Computed values

## C8H6S2 (P21/c)
optB88-vdW results
remark: doubtful: the k-points may have missed a band edge, or a crossing of bands
electron effective mass: 3.22 electron masses

## KCsH2Cl4 (I422, no. 97)
HSE06 results
electron effective mass: 0.44 electron masses